First-principles data

- SiH3N(C(CH3)(NCH3))(CH3) surface species on ruthenium (10-15): detailed balance with unit sticking on rev-vdW-DF2 (remark: this method missed its lab check on binding energies) log10(k_d/s⁻¹) for desorption at 200 °C -29.3, log10(k_d/s⁻¹) for desorption at 300 °C -20.5, log10(k_d/s⁻¹) for desorption at 400 °C -14.3
- N(CH3)3 on δ-Ni2Si(100), Ni-terminated, in the b < a < c axis setting: detailed balance with unit sticking on r²SCAN+rVV10//rev-vdW-DF2 (remark: the same calculation in rev-vdW-DF2 missed its lab check on binding energies) log10(k_d/s⁻¹) for desorption at 200 °C -0.3, log10(k_d/s⁻¹) for desorption at 300 °C 2.6, log10(k_d/s⁻¹) for desorption at 400 °C 4.6
- adsorbed SiF3I on the Si-terminated (011) facet of PtSi (axes chosen so that b < a < c): detailed balance with unit sticking on r²SCAN+rVV10//rev-vdW-DF2 (remark: the same calculation in rev-vdW-DF2 missed its lab check on binding energies) log10(k_d/s⁻¹) for desorption at 200 °C 12.5, log10(k_d/s⁻¹) for desorption at 300 °C 13.1, log10(k_d/s⁻¹) for desorption at 400 °C 13.4
- adsorbed AlH(N(CH3)2)2 on NiAl(110) (Al/Ni termination): detailed balance with unit sticking on RPBE//rev-vdW-DF2 (remark: the same calculation in rev-vdW-DF2 missed its lab check on binding energies) log10(k_d/s⁻¹) for desorption at 200 °C 7.9, log10(k_d/s⁻¹) for desorption at 300 °C 9.9, log10(k_d/s⁻¹) for desorption at 400 °C 11.3
- Si-terminated NbSi2(10-12) slab with adsorbed cyclo[CH2CH2CH2CH2CH2]: detailed balance with unit sticking on r²SCAN+rVV10//rev-vdW-DF2 (remark: the same calculation in rev-vdW-DF2 missed its lab check on binding energies) log10(k_d/s⁻¹) for desorption at 200 °C 11.5, log10(k_d/s⁻¹) for desorption at 300 °C 12.1, log10(k_d/s⁻¹) for desorption at 400 °C 12.6
- Zn(C2H5)(hfac) adsorbed on the Cu(111) surface, hfac: hexafluoroacetylacetonate: detailed balance with unit sticking on optB88-vdW//rev-vdW-DF2 (remark: the same calculation in rev-vdW-DF2 missed its lab check on binding energies) log10(k_d/s⁻¹) for desorption at 200 °C 3.7, log10(k_d/s⁻¹) for desorption at 300 °C 6.1, log10(k_d/s⁻¹) for desorption at 400 °C 7.8
- SiO on Al/Co-terminated CoAl(110): detailed balance with unit sticking on RPBE//rev-vdW-DF2 (remark: the same calculation in rev-vdW-DF2 missed its lab check on binding energies) log10(k_d/s⁻¹) for desorption at 200 °C -5.2, log10(k_d/s⁻¹) for desorption at 300 °C -1.5, log10(k_d/s⁻¹) for desorption at 400 °C 1.1
- Al(C2H5)2F adsorbed on Al-terminated Al3Ti(110): detailed balance with unit sticking on r²SCAN+rVV10//rev-vdW-DF2 (remark: the same calculation in rev-vdW-DF2 missed its lab check on binding energies; some starts fell apart, so it may be short-lived) log10(k_d/s⁻¹) for desorption at 200 °C 2.1, log10(k_d/s⁻¹) for desorption at 300 °C 4.9, log10(k_d/s⁻¹) for desorption at 400 °C 6.8
- cyclo[CH(CH2CH3)CH2CH2CH2CH2]* on Ir(211): detailed balance with unit sticking on rev-vdW-DF2 (remark: this method missed its lab check on binding energies) log10(k_d/s⁻¹) for desorption at 200 °C 6.1, log10(k_d/s⁻¹) for desorption at 300 °C 8.0, log10(k_d/s⁻¹) for desorption at 400 °C 9.3
- SiCl3CH3/RhSi(011) (MnP-type, Si-terminated, axes b < a < c): detailed balance with unit sticking on r²SCAN+rVV10//rev-vdW-DF2 (remark: the same calculation in rev-vdW-DF2 missed its lab check on binding energies) log10(k_d/s⁻¹) for desorption at 200 °C 10.9, log10(k_d/s⁻¹) for desorption at 300 °C 11.7, log10(k_d/s⁻¹) for desorption at 400 °C 12.3
- F adatom on Si-terminated Mo3Si(110): detailed balance with unit sticking on optB88-vdW//rev-vdW-DF2 (remark: the same calculation in rev-vdW-DF2 missed its lab check on binding energies) log10(k_d/s⁻¹) for desorption at 200 °C -39.1, log10(k_d/s⁻¹) for desorption at 300 °C -29.8, log10(k_d/s⁻¹) for desorption at 400 °C -23.2
- cyclo[CH2CH2CH2CH2CHCH]* on Co(0001): detailed balance with unit sticking on optB88-vdW//rev-vdW-DF2 (remark: the same calculation in rev-vdW-DF2 missed its lab check on binding energies) log10(k_d/s⁻¹) for desorption at 200 °C 6.8, log10(k_d/s⁻¹) for desorption at 300 °C 8.7, log10(k_d/s⁻¹) for desorption at 400 °C 9.9
- AlH3 adsorbed on Ni(111): detailed balance with unit sticking on rev-vdW-DF2 (remark: this method missed its lab check on binding energies) log10(k_d/s⁻¹) for desorption at 200 °C -9.8, log10(k_d/s⁻¹) for desorption at 300 °C -5.3, log10(k_d/s⁻¹) for desorption at 400 °C -2.1
- SiCl3CH2CHCH2 on Ni/Si-terminated NiSi(111): detailed balance with unit sticking on r²SCAN+rVV10//rev-vdW-DF2 (remark: the same calculation in rev-vdW-DF2 missed its lab check on binding energies) log10(k_d/s⁻¹) for desorption at 200 °C -1.8, log10(k_d/s⁻¹) for desorption at 300 °C 1.8, log10(k_d/s⁻¹) for desorption at 400 °C 4.4
- PF3 adsorbed on Rh(211): detailed balance with unit sticking on r²SCAN+rVV10//rev-vdW-DF2 (remark: the same calculation in rev-vdW-DF2 missed its lab check on binding energies; the slab's lower magnetic state isn't used) log10(k_d/s⁻¹) for desorption at 200 °C -6.8, log10(k_d/s⁻¹) for desorption at 300 °C -2.8, log10(k_d/s⁻¹) for desorption at 400 °C 0.0
- AlCl2F adsorbed on the Al-terminated (110) surface of γ-TiAl: detailed balance with unit sticking on r²SCAN+rVV10//rev-vdW-DF2 (remark: the same calculation in rev-vdW-DF2 missed its lab check on binding energies; the slab's lower magnetic state isn't used) log10(k_d/s⁻¹) for desorption at 200 °C -6.8, log10(k_d/s⁻¹) for desorption at 300 °C -2.7, log10(k_d/s⁻¹) for desorption at 400 °C 0.2
- SiCl3I adsorbed on the Si-terminated CoSi2(111) surface: detailed balance with unit sticking on r²SCAN+rVV10//rev-vdW-DF2 (remark: the same calculation in rev-vdW-DF2 missed its lab check on binding energies) log10(k_d/s⁻¹) for desorption at 200 °C 12.0, log10(k_d/s⁻¹) for desorption at 300 °C 12.8, log10(k_d/s⁻¹) for desorption at 400 °C 13.2
- atomic Br adsorbed on Si/Ti-terminated C54-TiSi2(131) (axes a < b < c): detailed balance with unit sticking on r²SCAN+rVV10//rev-vdW-DF2 (remark: the same calculation in rev-vdW-DF2 missed its lab check on binding energies) log10(k_d/s⁻¹) for desorption at 200 °C -26.7, log10(k_d/s⁻¹) for desorption at 300 °C -19.6, log10(k_d/s⁻¹) for desorption at 400 °C -14.7
- SiF3CH3 adsorbed on Si-terminated tetragonal WSi2(112): detailed balance with unit sticking on rev-vdW-DF2 (remark: this method missed its lab check on binding energies) log10(k_d/s⁻¹) for desorption at 200 °C 12.9, log10(k_d/s⁻¹) for desorption at 300 °C 13.2, log10(k_d/s⁻¹) for desorption at 400 °C 13.4
- CH3C(O)CHCCH2 adsorbed on the Si-terminated NiSi2(111) surface: detailed balance with unit sticking on optB88-vdW//rev-vdW-DF2 (remark: the same calculation in rev-vdW-DF2 missed its lab check on binding energies) log10(k_d/s⁻¹) for desorption at 200 °C -9.1, log10(k_d/s⁻¹) for desorption at 300 °C -4.0, log10(k_d/s⁻¹) for desorption at 400 °C -0.5
- AlH2(acac) on RhAl(110) terminated by both Al and Rh, acac: acetylacetonate: detailed balance with unit sticking on rev-vdW-DF2 (remark: this method missed its lab check on binding energies) log10(k_d/s⁻¹) for desorption at 200 °C -15.6, log10(k_d/s⁻¹) for desorption at 300 °C -9.8, log10(k_d/s⁻¹) for desorption at 400 °C -5.8
- SiCl3I on tetragonal MoSi2(112) with Si termination: detailed balance with unit sticking on rev-vdW-DF2 (remark: this method missed its lab check on binding energies) log10(k_d/s⁻¹) for desorption at 200 °C 11.8, log10(k_d/s⁻¹) for desorption at 300 °C 12.5, log10(k_d/s⁻¹) for desorption at 400 °C 13.0
- Al(CH3)2F on Mo(110): detailed balance with unit sticking on rev-vdW-DF2 (remark: this method missed its lab check on binding energies; a pose with a barely broken bond is lower; some starts fell apart, so it may be short-lived) log10(k_d/s⁻¹) for desorption at 200 °C -0.2, log10(k_d/s⁻¹) for desorption at 300 °C 2.9, log10(k_d/s⁻¹) for desorption at 400 °C 5.1
- SiClI3 adsorbed on the Si-terminated Mo5Si3(110) surface: detailed balance with unit sticking on optB88-vdW//rev-vdW-DF2 (remark: the same calculation in rev-vdW-DF2 missed its lab check on binding energies; some starts fell apart, so it may be short-lived) log10(k_d/s⁻¹) for desorption at 200 °C -7.9, log10(k_d/s⁻¹) for desorption at 300 °C -3.5, log10(k_d/s⁻¹) for desorption at 400 °C -0.4
- SiCl3CH3 adsorbed on Ru/Si-terminated CsCl-type RuSi(110): detailed balance with unit sticking on r²SCAN+rVV10//rev-vdW-DF2 (remark: the same calculation in rev-vdW-DF2 missed its lab check on binding energies) log10(k_d/s⁻¹) for desorption at 200 °C 10.2, log10(k_d/s⁻¹) for desorption at 300 °C 11.2, log10(k_d/s⁻¹) for desorption at 400 °C 11.8
- Si-terminated HfSi(210) slab with Si2H6 adsorbed (bulk axes b < c < a): detailed balance with unit sticking on optB88-vdW//rev-vdW-DF2 (remark: the same calculation in rev-vdW-DF2 missed its lab check on binding energies) log10(k_d/s⁻¹) for desorption at 200 °C 0.7, log10(k_d/s⁻¹) for desorption at 300 °C 3.6, log10(k_d/s⁻¹) for desorption at 400 °C 5.7
- Al(N(CH3)2)2Cp adsorbed on Al-terminated θ-CuAl2(001): detailed balance with unit sticking on optB88-vdW//rev-vdW-DF2 (remark: the same calculation in rev-vdW-DF2 missed its lab check on binding energies) log10(k_d/s⁻¹) for desorption at 200 °C -7.7, log10(k_d/s⁻¹) for desorption at 300 °C -2.8, log10(k_d/s⁻¹) for desorption at 400 °C 0.6
- CH3 on Pt(111): detailed balance with unit sticking on rev-vdW-DF2 (remark: this method missed its lab check on binding energies) log10(k_d/s⁻¹) for desorption at 200 °C -7.2, log10(k_d/s⁻¹) for desorption at 300 °C -3.2, log10(k_d/s⁻¹) for desorption at 400 °C -0.5
- cyclo[C(CH2CH3)(SiH3)CHCHCHCH] on Si-terminated IrSi(011) (axes b < a < c): detailed balance with unit sticking on r²SCAN+rVV10//rev-vdW-DF2 (remark: the same calculation in rev-vdW-DF2 missed its lab check on binding energies) log10(k_d/s⁻¹) for desorption at 200 °C -2.9, log10(k_d/s⁻¹) for desorption at 300 °C 1.0, log10(k_d/s⁻¹) for desorption at 400 °C 3.7
- SiH2I2 adsorbed on the Si-terminated TaSi2(10-12) surface: detailed balance with unit sticking on optB88-vdW//rev-vdW-DF2 (remark: the same calculation in rev-vdW-DF2 missed its lab check on binding energies; some starts fell apart, so it may be short-lived) log10(k_d/s⁻¹) for desorption at 200 °C 5.2, log10(k_d/s⁻¹) for desorption at 300 °C 7.2, log10(k_d/s⁻¹) for desorption at 400 °C 8.5
- AlCl on Al/Ir-terminated IrAl(110): detailed balance with unit sticking on r²SCAN+rVV10//rev-vdW-DF2 (remark: the same calculation in rev-vdW-DF2 missed its lab check on binding energies) log10(k_d/s⁻¹) for desorption at 200 °C -25.1, log10(k_d/s⁻¹) for desorption at 300 °C -17.9, log10(k_d/s⁻¹) for desorption at 400 °C -13.0
- CH3CCH on β-Mo2N(001) with both Mo and N atoms in the terminating layer: detailed balance with unit sticking on RPBE//rev-vdW-DF2 (remark: the same calculation in rev-vdW-DF2 missed its lab check on binding energies) log10(k_d/s⁻¹) for desorption at 200 °C 0.7, log10(k_d/s⁻¹) for desorption at 300 °C 3.7, log10(k_d/s⁻¹) for desorption at 400 °C 5.8